DFT results

transition-state theory on optB88-vdW//r2SCAN+rVV10 run on amorphous MoO₃ with 4.1 OH/nm² (model of the native oxide on Mo), reaction Ru(tmm)(CO)3 → Ru(tmm)(CO)2* + CO (Ru(tmm)(CO)3 = tricarbonyl(trimethylenemethane)ruthenium) at a full inhibitor layer of (dimethylamino)trimethylsilane (bound by SiMe3(NMe2) + H* → SiC3H9* + C2H7N; 2.7 per nm²), less one molecule per cell,, 10 Pa gas pressure, 1.46 nm² cell (remark: not checked against measurements; a structure isn't fully relaxed; from a constrained structure, not a true saddle; one patch of a glass that a learned potential made; with estimated vibrations) finished: log10 of the rate constant from the adsorbed state in s⁻¹ at 250 °C = -3.9
transition-state theory on HSE06-D3(BJ)//r2SCAN+rVV10 run on OH-terminated hexagonal La₂O₃(0001) at a coverage of 10.0 OH nm⁻², reaction MoO2Cl2 → MoO2Cl* + Cl* at a full inhibitor layer of aniline (bound by aniline + OH* → C6H6N* + H2O; 3.3 per nm²), less one molecule per cell,, 10 Pa gas pressure, 1.20 nm² cell (remark: not checked against measurements; from a constrained structure, not a true saddle; the slab has a lower form; the surface has many forms, and lower ones may exist; with estimated vibrations) finished: log10 of the rate constant from the adsorbed state in s⁻¹ at 400 °C = 11.9
transition-state theory on rev-vdW-DF2//r2SCAN+rVV10 run on clean W(110) surface, reaction Ta(NtBu)(NMe2)3 → Ta(NtBu)(NMe2)2* + NMe2* (Ta(NtBu)(NMe2)3 = (tert-butylimido)tris(dimethylamido)tantalum) at a full inhibitor layer of butanethiol (bound by BuSH → C4H9S* + ½ H2; 6.1 per nm²), less one molecule per cell,, 10 Pa gas pressure, 1.48 nm² cell (remark: not checked against measurements; from a constrained structure, not a true saddle; the reference layer relaxed to a lower form; with estimated vibrations) finished: log10 of the rate constant from the adsorbed state in s⁻¹ at 250 °C = -51.0
transition-state theory on rev-vdW-DF2//r2SCAN+rVV10 run on clean Ru(0001) surface, reaction HfCl4 → HfCl3* + Cl* at a full inhibitor layer of butylphosphonic acid (bound by BuPO3H2 → PC4H10O3* + ½ H2; 5.7 per nm²), less one molecule per cell,, 10 Pa gas pressure, 1.57 nm² cell (remark: not checked against measurements; from a constrained structure, not a true saddle; the inhibitors move aside, over an unknown barrier; the reference layer relaxed to a lower form; the top may be a constrained point on the way into the layer; with estimated vibrations) finished: log10 of the rate constant from the adsorbed state in s⁻¹ at 250 °C = -5.5
transition-state theory on HSE06-D3(BJ)//r2SCAN+rVV10 run on amorphous Si₃N₄, surface groups: 4.3 NH₂/nm² + 4.3 NH/nm², reaction [C6H5O]* + MoCl5 → Cl* + [C6H5O]MoCl4 at a full inhibitor layer of phenol (bound by phenol → C6H5O* + H*; 1.7 per nm²), less one molecule per cell,, 10 Pa gas pressure, 1.16 nm² cell (remark: not checked against measurements; from a constrained structure, not a true saddle; its edge-sharing tetrahedra may be unusually reactive; its electronic state is in doubt; one patch of a glass that a learned potential made; the slab has a lower form; with estimated vibrations) finished: log10 of the rate constant from the adsorbed state in s⁻¹ at 400 °C = -6.7
transition-state theory on rev-vdW-DF2//r2SCAN+rVV10 run on bare TiN(100), reaction [C6H6O3P]* + Ru(tmm)(CO)3 → [C6H6O3P]Ru(tmm)(CO)2* + CO (Ru(tmm)(CO)3 = tricarbonyl(trimethylenemethane)ruthenium) at a full inhibitor layer of phenylphosphonic acid (bound by PhPO3H2 → PC6H6O3* + ½ H2; 4.5 per nm²), less one molecule per cell,, 1.78 nm² cell, gas at 10 Pa (remark: not checked against measurements; a higher saddle may lie on the way; with estimated vibrations) finished: log10 of the rate constant from the adsorbed state in s⁻¹ at 250 °C = -17.8
transition-state theory on ωB97M-V//r2SCAN+rVV10 run on amorphous HfO₂ with 6.7 OH/nm², reaction O-[C3H9Si]* + GaMe3 → O-GaMe2* + [C3H9Si]Me (GaMe3 = trimethylgallium) at a full inhibitor layer of (dimethylamino)trimethylsilane (bound by SiMe3(NMe2) + H* → SiC3H9* + C2H7N; 2.5 per nm²), 10 Pa gas pressure, 1.19 nm² cell (remark: not checked against measurements; one patch of a glass that a learned potential made; with estimated vibrations) finished: log10 of the rate constant from the adsorbed state in s⁻¹ at 250 °C = -12.0
transition-state theory on rev-vdW-DF2//r2SCAN+rVV10 run on clean Cu(111) surface, reaction [C6H6N]* + TiI4 → I* + [C6H6N]TiI3 at a full inhibitor layer of aniline (bound by aniline → C6H6N* + ½ H2; 5.4 per nm²), 10 Pa gas pressure, 1.48 nm² cell (remark: not checked against measurements; a lower path may exist; from a constrained structure, not a true saddle; with estimated vibrations) finished: log10 of the rate constant from the adsorbed state in s⁻¹ at 400 °C = -34.5
transition-state theory on rev-vdW-DF2//r2SCAN+rVV10 run on amorphous SiO2 with 4.1 OH per nm², reaction [C4H12NSi]* + RuCpEt(CO)2 → [C4H12NSi]Ru(C5H5)Et(CO)* + CO (RuCpEt(CO)2 = dicarbonyl(cyclopentadienyl)(ethyl)ruthenium) at a full inhibitor layer of bis(dimethylamino)dimethylsilane (bound by SiMe2(NMe2)2 + H* → SiC4H12N* + C2H7N; 2.1 per nm²), 1.45 nm² cell, gas at 10 Pa (remark: not checked against measurements; from a constrained structure, not a true saddle; one patch of a glass that a learned potential made; the slab has a lower form; with estimated vibrations) finished: log10 of the rate constant from the adsorbed state in s⁻¹ at 250 °C = -11.1
transition-state theory on HSE06-D3(BJ)//r2SCAN+rVV10 run on Si(100)(2×1) saturated with one OH/H pair per dimer (all OH on one side of the row), reaction Si-H* + Ru(dmbd)(CO)3 → Si-Ru(CO)3(dmbd·H)* (Ru(dmbd)(CO)3 = tricarbonyl(2,3-dimethylbutadiene)ruthenium), 10 Pa gas pressure, 1.18 nm² cell (remark: r2SCAN+rVV10 missed its lab check on sticking probabilities; the saddle may be that of another motion; with estimated vibrations) finished: log10 of the rate constant from the adsorbed state in s⁻¹ at 250 °C = -1.0
transition-state theory on HSE06-D3(BJ)//r2SCAN+rVV10 run on Si₀.₅Ge₀.₅(100) with Si-OH and Ge-H on every dimer, zigzagging between the two sides of the row, reaction Ge-H* + Ru(EtCp)2 → Ge-Ru(EtCp)* + EtCpH (Ru(EtCp)2 = bis(ethylcyclopentadienyl)ruthenium) at a full inhibitor layer of (dimethylamino)trimethylsilane (bound by SiMe3(NMe2) + H* → SiC3H9* + C2H7N; 3.3 per nm²), less one molecule per cell,, 10 Pa gas pressure, 1.22 nm² cell (remark: not checked against measurements; a higher saddle may lie on the way; from a constrained structure, not a true saddle; one random arrangement of the alloy; with estimated vibrations) finished: log10 of the rate constant from the adsorbed state in s⁻¹ at 250 °C = -22.9
transition-state theory on HSE06-D3(BJ)//r2SCAN+rVV10 run on Cu2O(100) with 5.6 bridging OH per nm² (a model of copper's native oxide), carrying the product of O-H* + Mo(NtBu)2(NMe2)2 → O-Mo(NtBu)2(NMe2)* + HNMe2, reaction Mo(NtBu)2(NMe2)* + H2 → MoH(NtBu)(NHtBu)(NMe2)*, 1.43 nm² cell, gas at 10 Pa (remark: not checked against measurements; a higher saddle may lie on the way; with estimated vibrations) finished: log10 of the rate constant from the adsorbed state in s⁻¹ at 250 °C = 1.6
transition-state theory on HSE06-D3(BJ)//r2SCAN+rVV10 run on amorphous Al₂O₃ with 7.2 OH/nm², reaction [C2H3O2]* + MoO2(acac)2 → acac* + [C2H3O2]MoO2(acac)* (MoO2(acac)2 = bis(acetylacetonato)dioxomolybdenum) at a full inhibitor layer of acetic acid (bound by AcOH + OH* → C2H3O2* + H2O; 5.4 per nm²), less one molecule per cell,, 10 Pa gas pressure, 1.11 nm² cell (remark: not checked against measurements; from a constrained structure, not a true saddle; one patch of a glass that a learned potential made; the reference layer relaxed to a lower form; the slab has a lower form; with estimated vibrations) finished: log10 of the rate constant from the adsorbed state in s⁻¹ at 250 °C = -13.6
transition-state theory on optB88-vdW//r2SCAN+rVV10 run on bare cubic TaN(100), distorted, reaction [C4H12NSi]* + Hf(NMe2)4 → NMe2* + [C4H12NSi]Hf(NMe2)3* (Hf(NMe2)4 = tetrakis(dimethylamido)hafnium) at a full inhibitor layer of bis(dimethylamino)dimethylsilane (bound by SiMe2(NMe2)2 → SiC4H12N* + C2H6N*; 1.3 per nm²), 1.54 nm² cell, gas at 10 Pa (remark: not checked against measurements; from a constrained structure, not a true saddle; its electronic state is in doubt; the ideal slab's distortion is peculiar to this cell; with estimated vibrations) finished: log10 of the rate constant from the adsorbed state in s⁻¹ at 250 °C = -26.8
transition-state theory on rev-vdW-DF2//r2SCAN+rVV10 run on dimerized Ge(100)-(2×1) surface saturated with one H atom per dimer atom, reaction Ru(tmm)(CO)3 → Ru(tmm)(CO)2* + CO (Ru(tmm)(CO)3 = tricarbonyl(trimethylenemethane)ruthenium), 10 Pa gas pressure, 1.28 nm² cell (remark: this method missed its lab check on sticking probabilities; with estimated vibrations) finished: log10 of the rate constant from the adsorbed state in s⁻¹ at 250 °C = -1.0
transition-state theory on rev-vdW-DF2//r2SCAN+rVV10 run on disordered RuO₂/Ru(0001) with 3.8 OH nm⁻², a stand-in for ruthenium's native oxide, reaction [C2H3O2]* + Ru(EtCp)2 → EtCp* + [C2H3O2]Ru(EtCp)* (Ru(EtCp)2 = bis(ethylcyclopentadienyl)ruthenium) at a full inhibitor layer of acetic acid (bound by AcOH + OH* → C2H3O2* + H2O; 3.8 per nm²), less one molecule per cell,, 10 Pa gas pressure, 1.57 nm² cell (remark: not checked against measurements; from a constrained structure, not a true saddle; its electronic state is in doubt; one patch of a glass that a learned potential made; the reference layer relaxed to a lower form; with estimated vibrations) finished: log10 of the rate constant from the adsorbed state in s⁻¹ at 250 °C = -10.7